First-principles data

[LAK on r²SCAN geometries] non-crystalline Ga-Zn oxide of metal composition Ga:Zn = 1:5, O atom (neighbours Ga at 1.80 Å (which has 3 O), Zn at 2.06 Å (4 O), Zn at 2.11 Å (4 O), Zn at 2.16 Å (4 O); 2.41 Å from the defect) at an O vacancy (charge +2; the missing O was bonded to 2 Ga and 1 Zn; nearest metals Ga at 1.9 Å, Zn at 2.2 Å, Zn at 3.3 Å, Zn at 3.5 Å and Zn at 3.5 Å) (remark: such values missed their lab check; a learned potential made the glass; includes a lasting rearrangement of the glass): nuclear quadrupole coupling constant C_Q of ¹⁷O = 4.65 MHz, quadrupolar asymmetry = 0.55
[HSE06 on r²SCAN geometries] amorphous In-Ga-Zn oxide (In:Ga:Zn = 3:2:1), O atom (bonded to 2 In and 1 Zn; to 2 In, 1 Ga and 1 Zn without the defect; 3.29 Å from the defect) at interstitial H (charge -1; as a hydroxyl; nearest metals Ga at 2.5 Å, In at 2.6 Å, Zn at 2.6 Å, Zn at 3.0 Å and In at 3.1 Å) (remark: such values missed their lab check; a learned potential made the glass; it may ionize in a larger cell; metals trap two of the electrons, and in HSE06 such forms are almost never as stable as charge +1; includes a lasting rearrangement of the glass): nuclear quadrupole coupling constant C_Q of ¹⁷O = 3.67 MHz
[LAK on r²SCAN geometries] In-Ga-Zn oxide (amorphous, 10:1:1 metal atomic ratio), O atom (bonded to 4 In; 3.43 Å from the defect) at an O vacancy (charge +2; the missing O was bonded to 3 In; nearest metals In at 1.8 Å, In at 2.4 Å, In at 2.5 Å, In at 3.2 Å and In at 3.3 Å) (remark: such values missed their lab check; a learned potential made the glass): nuclear quadrupole coupling constant C_Q of ¹⁷O = -1.91 MHz
[LAK on r²SCAN geometries] non-crystalline Ga-Zn oxide of metal composition Ga:Zn = 2:1, O atom (bonded to 1 Ga and 2 Zn; to 1 Ga and 3 Zn without the defect; 3.46 Å from the defect) at interstitial H (charge -1; as H on metal; nearest metals Ga at 1.5 Å, Zn at 2.2 Å, Ga at 2.7 Å, Ga at 3.2 Å and Zn at 3.7 Å) (remark: such values missed their lab check; a learned potential made the glass; usually not the lowest form at this charge): nuclear quadrupole coupling constant C_Q of ¹⁷O = 4.06 MHz
[DFT (r2SCAN)] non-crystalline In-Zn oxide of metal composition In:Zn = 1:5, O atom (bonded to 4 Zn; 3.53 Å from the defect) at an O vacancy (charge +2; the missing O was bonded to 4 Zn; nearest metals Zn at 1.9 Å, Zn at 2.2 Å, Zn at 2.5 Å, Zn at 2.5 Å and Zn at 3.3 Å) (remark: such values missed their lab check; a learned potential made the glass): nuclear quadrupole coupling constant C_Q of ¹⁷O = -2.01 MHz, quadrupolar asymmetry = 0.79
[r²SCAN with semicore states] non-crystalline In-Ga oxide of metal composition In:Ga = 2:1, O atom (bonded to 3 In and 1 Ga at 1.89 to 2.33 Å), defect-free, melt-quenched sample 4 (remark: such values missed their lab check; a learned potential made the glass): nuclear quadrupole coupling constant C_Q of ¹⁷O = 3.14 MHz
[DFT (r2SCAN)] non-crystalline In-Ga oxide of metal composition In:Ga = 1:2, O atom (bonded to 2 In and 2 Ga; to 1 In and 2 Ga without the defect; 3.33 Å from the defect) at an O vacancy holding two H (charge +2; as one H on metal and a hydroxyl; the missing O was bonded to 2 In and 1 Ga; nearest metals Ga at 1.9 Å, In at 2.3 Å, In at 2.4 Å, In at 3.4 Å and Ga at 3.5 Å) (remark: such values missed their lab check; a learned potential made the glass; includes a lasting rearrangement of the glass): nuclear quadrupole coupling constant C_Q of ¹⁷O = 4.22 MHz, quadrupolar asymmetry = 0.30
[r²SCAN with semicore states] amorphous In-Ga oxide (In:Ga = 1:1), O atom (bonded to 2 In and 1 Ga at 1.83 to 2.18 Å), defect-free, quenched sample 7 (remark: such values missed their lab check; a learned potential made the glass): nuclear quadrupole coupling constant C_Q of ¹⁷O = 2.99 MHz
[LAK on r²SCAN geometries] non-crystalline In-Zn oxide of metal composition In:Zn = 2:1, O atom (bonded to 3 In; 2.77 Å from the defect) at an O vacancy with one H 2.7 Å away (charge -1; as H on metal; the missing O was bonded to 3 In and 1 Zn; the metals nearest to the vacant site are In at 1.5 Å, In at 2.1 Å, Zn at 2.2 Å, In at 2.4 Å and In at 3.7 Å) (remark: such values missed their lab check; a learned potential made the glass; it may ionize in a larger cell; metals trap two of the electrons, and in HSE06 such forms are almost never as stable as charge +1): nuclear quadrupole coupling constant C_Q of ¹⁷O = 3.82 MHz
[LAK on r²SCAN geometries] In-Ga-Zn oxide (amorphous, 2:1:2 metal atomic ratio), O atom (bonded to 2 In and 1 Zn; 2.73 Å from the defect) at an O vacancy holding two H (charge 0; as two H on metals; the missing O was bonded to 3 In and 1 Zn; nearest metals In at 2.0 Å, Zn at 2.1 Å, In at 2.2 Å, In at 2.3 Å and Zn at 3.6 Å) (remark: such values missed their lab check; a learned potential made the glass): nuclear quadrupole coupling constant C_Q of ¹⁷O = 2.64 MHz
[LAK on r²SCAN geometries] non-crystalline In-Zn oxide of metal composition In:Zn = 1:1, O atom (bonded to 1 In and 2 Zn at 1.94 to 2.04 Å), defect-free, melt-quenched sample 7 (remark: such values missed their lab check; a learned potential made the glass): nuclear quadrupole coupling constant C_Q of ¹⁷O = 4.46 MHz
[r²SCAN with semicore states] In-Ga-Zn oxide (amorphous, 2:1:3 metal atomic ratio), O atom (bonded to 1 In, 1 Ga and 2 Zn at 1.88 to 2.31 Å), defect-free, melt-quenched sample 4 (remark: such values missed their lab check; a learned potential made the glass): nuclear quadrupole coupling constant C_Q of ¹⁷O = 1.78 MHz
[HSE06 on r²SCAN geometries] non-crystalline In-Zn oxide of metal composition In:Zn = 1:2, O atom (bonded to 1 In and 3 Zn; 2.85 Å from the defect) at an O vacancy holding one H (charge -1; as H on metal; the missing O was bonded to 1 In and 3 Zn; nearest metals Zn at 1.9 Å, Zn at 2.1 Å, In at 2.3 Å, Zn at 2.4 Å and Zn at 2.8 Å) (remark: such values missed their lab check; a learned potential made the glass; it may ionize in a larger cell; metals trap two of the electrons, and in HSE06 such forms are almost never as stable as charge +1): nuclear quadrupole coupling constant C_Q of ¹⁷O = -1.54 MHz
[HSE06 on r²SCAN geometries] non-crystalline In-Zn oxide of metal composition In:Zn = 1:3, O atom (bonded to 3 In and 1 Zn; 3.12 Å from the defect) at an O vacancy (charge +2; the missing O was bonded to 1 In and 3 Zn; nearest metals Zn at 2.1 Å, Zn at 2.1 Å, In at 2.5 Å, Zn at 2.8 Å and In at 3.3 Å) (remark: such values missed their lab check; a learned potential made the glass): nuclear quadrupole coupling constant C_Q of ¹⁷O = 2.47 MHz
[LAK on r²SCAN geometries] In-Ga-Zn oxide (amorphous, 5:1:3 metal atomic ratio), O atom (bonded to 1 In, 2 Ga and 1 Zn at 1.88 to 2.19 Å), defect-free, melt-quenched sample 6 (remark: such values missed their lab check; a learned potential made the glass): nuclear quadrupole coupling constant C_Q of ¹⁷O = 2.58 MHz
[HSE06 on r²SCAN geometries] In-Ga-Zn oxide (amorphous, 4:1:1 metal atomic ratio), O atom (bonded to 3 In; 3.66 Å from the defect) at an O vacancy (charge +2; the missing O was bonded to 4 In; nearest metals In at 2.0 Å, In at 2.3 Å, In at 2.5 Å, In at 2.6 Å and In at 3.1 Å) (remark: such values missed their lab check; a learned potential made the glass; includes a lasting rearrangement of the glass): nuclear quadrupole coupling constant C_Q of ¹⁷O = 2.72 MHz
[DFT (r2SCAN)] In-Ga-Zn oxide (amorphous, 3:1:2 metal atomic ratio), O atom (bonded to 1 In, 1 Ga and 2 Zn; 3.14 Å from the defect) at an O vacancy holding one H (charge -1; as H on metal; the missing O was bonded to 1 In and 2 Zn; nearest metals Zn at 1.8 Å, Zn at 2.0 Å, In at 2.1 Å, In at 3.3 Å and Ga at 3.4 Å) (remark: such values missed their lab check; a learned potential made the glass; it may ionize in a larger cell; metals trap two of the electrons, and in HSE06 such forms are almost never as stable as charge +1): nuclear quadrupole coupling constant C_Q of ¹⁷O = 1.93 MHz, quadrupolar asymmetry = 0.27
[HSE06 on r²SCAN geometries] In-Ga-Zn oxide (amorphous, 2:3:1 metal atomic ratio), O atom (neighbours Zn at 1.93 Å (which has 4 O), In at 2.10 Å (5 O), In at 2.16 Å (5 O); 2.26 Å from the defect) at an O vacancy holding one H (charge +1; as H on metal; the missing O was bonded to 2 In and 1 Ga; nearest metals Ga at 1.9 Å, In at 1.9 Å, In at 2.5 Å, Ga at 2.9 Å and Zn at 3.0 Å) (remark: such values missed their lab check; a learned potential made the glass): nuclear quadrupole coupling constant C_Q of ¹⁷O = 3.30 MHz, quadrupolar asymmetry = 0.71
[HSE06 on r²SCAN geometries] In-Ga-Zn oxide (amorphous, 5:1:6 metal atomic ratio), O atom (bonded to 4 In; 2.47 Å from the defect) at interstitial H (charge +1; as a hydroxyl; nearest metals In at 2.4 Å, Zn at 2.5 Å, In at 2.6 Å, In at 2.7 Å and In at 3.0 Å) (remark: such values missed their lab check; a learned potential made the glass): nuclear quadrupole coupling constant C_Q of ¹⁷O = 2.91 MHz
[DFT (r2SCAN)] non-crystalline In-Ga oxide of metal composition In:Ga = 3:1, O atom (bonded to 3 In; 2.84 Å from the defect) at an O vacancy (charge 0; the missing O was bonded to 4 In; nearest metals In at 1.5 Å, In at 2.2 Å, In at 2.2 Å, In at 2.5 Å and In at 3.7 Å) (remark: such values missed their lab check; a learned potential made the glass): nuclear quadrupole coupling constant C_Q of ¹⁷O = 5.13 MHz, quadrupolar asymmetry = 0.19
[r²SCAN with semicore states] non-crystalline Ga-Zn oxide of metal composition Ga:Zn = 5:1, O atom (bonded to 3 Ga at 1.86 to 2.06 Å), defect-free, melt-quenched sample 4 (remark: such values missed their lab check; a learned potential made the glass): nuclear quadrupole coupling constant C_Q of ¹⁷O = 5.10 MHz
[LAK on r²SCAN geometries] amorphous Ga2O3, O atom (bonded to 3 Ga; 2.84 Å from the defect) at an O vacancy (charge +2; the missing O was bonded to 4 Ga; nearest metals Ga at 2.0 Å, Ga at 2.1 Å, Ga at 2.5 Å, Ga at 2.7 Å and Ga at 3.1 Å) (remark: such values missed their lab check; a learned potential made the glass): nuclear quadrupole coupling constant C_Q of ¹⁷O = 4.04 MHz
[HSE06 on r²SCAN geometries] In-Ga-Zn oxide (amorphous, 1:3:6 metal atomic ratio), O atom (bonded to 4 Zn; 2.82 Å from the defect) at interstitial H (charge -1; as H on metal; nearest metals Zn at 1.6 Å, Zn at 1.7 Å, Zn at 2.8 Å, Zn at 2.8 Å and Ga at 2.9 Å) (remark: such values missed their lab check; a learned potential made the glass; usually not the lowest form at this charge; includes a lasting rearrangement of the glass): nuclear quadrupole coupling constant C_Q of ¹⁷O = 3.88 MHz
[DFT (r2SCAN)] In-Ga-Zn oxide (amorphous, 1:1:2 metal atomic ratio), O atom (bonded to 2 Ga and 1 Zn; 3.42 Å from the defect) at an O vacancy (charge 0; the missing O was bonded to 2 Ga and 1 Zn; nearest metals Ga at 1.5 Å, Ga at 1.7 Å, Zn at 2.0 Å, Zn at 3.5 Å and Ga at 3.6 Å) (remark: such values missed their lab check; a learned potential made the glass): nuclear quadrupole coupling constant C_Q of ¹⁷O = 5.54 MHz, quadrupolar asymmetry = 0.16
[LAK on r²SCAN geometries] In-Ga-Zn oxide (amorphous, 1:3:2 metal atomic ratio), O atom (bonded to 1 In and 3 Zn; to 1 In and 2 Zn without the defect; 2.77 Å from the defect) at interstitial H (charge -1; as H on metal; nearest metals Ga at 1.8 Å, Zn at 1.8 Å, Zn at 2.8 Å, In at 2.9 Å and Ga at 3.1 Å) (remark: such values missed their lab check; a learned potential made the glass; usually not the lowest form at this charge): nuclear quadrupole coupling constant C_Q of ¹⁷O = -2.64 MHz
[DFT (r2SCAN)] In-Ga-Zn oxide (amorphous, 3:1:1 metal atomic ratio), O atom (bonded to 3 In and 1 Zn; 3.01 Å from the defect) at an O vacancy with one H 2.7 Å away (charge -1; as H on metal; the missing O was bonded to 4 In; the metals nearest to the vacant site are In at 1.9 Å, In at 2.3 Å, In at 2.6 Å, In at 2.7 Å and In at 2.8 Å) (remark: such values missed their lab check; a learned potential made the glass; it may ionize in a larger cell; metals trap two of the electrons, and in HSE06 such forms are almost never as stable as charge +1; the sign means little, as η is near 1): nuclear quadrupole coupling constant C_Q of ¹⁷O = 2.57 MHz, quadrupolar asymmetry = 0.92
[r²SCAN with semicore states] non-crystalline Ga-Zn oxide of metal composition Ga:Zn = 1:2, O atom (bonded to 4 Zn at 1.95 to 2.00 Å), defect-free, melt-quenched sample 5 (remark: such values missed their lab check; a learned potential made the glass): nuclear quadrupole coupling constant C_Q of ¹⁷O = -1.27 MHz
[LAK on r²SCAN geometries] amorphous In-Ga oxide (In:Ga = 1:5), O atom (bonded to 2 In and 2 Ga; to 1 In and 2 Ga without the defect; 3.22 Å from the defect) at an O vacancy holding one H (charge -1; as H on metal; the missing O was bonded to 1 In and 2 Ga; nearest metals Ga at 1.8 Å, In at 2.1 Å, Ga at 2.1 Å, Ga at 3.4 Å and Ga at 3.6 Å) (remark: such values missed their lab check; a learned potential made the glass; metals trap two of the electrons, and in HSE06 such forms are almost never as stable as charge +1): nuclear quadrupole coupling constant C_Q of ¹⁷O = -3.60 MHz
[r²SCAN with semicore states] amorphous In-Ga-Zn oxide (In:Ga:Zn = 1:4:1), O atom (bonded to 1 Ga and 2 Zn at 1.84 to 1.91 Å), defect-free, quenched sample 8 (remark: such values missed their lab check; a learned potential made the glass): nuclear quadrupole coupling constant C_Q of ¹⁷O = 4.45 MHz
[DFT (r2SCAN)] amorphous InGaZnO4, O atom (bonded to 1 In, 2 Ga and 1 Zn; 2.62 Å from the defect) at interstitial H (charge +1; as a hydroxyl; nearest metals Ga at 2.3 Å, In at 2.5 Å, Zn at 2.5 Å, In at 2.8 Å and In at 3.4 Å) (remark: such values missed their lab check; a learned potential made the glass; includes a lasting rearrangement of the glass): nuclear quadrupole coupling constant C_Q of ¹⁷O = -4.01 MHz, quadrupolar asymmetry = 0.21
[HSE06 on r²SCAN geometries] In-Ga-Zn oxide (amorphous, 1:2:1 metal atomic ratio), O atom (bonded to 2 In and 2 Ga; 2.72 Å from the defect) at an O vacancy (charge 0; the missing O was bonded to 1 In and 2 Ga; nearest metals Ga at 1.6 Å, In at 1.9 Å, Ga at 2.4 Å, Zn at 2.8 Å and In at 3.6 Å) (remark: such values missed their lab check; a learned potential made the glass): nuclear quadrupole coupling constant C_Q of ¹⁷O = -2.14 MHz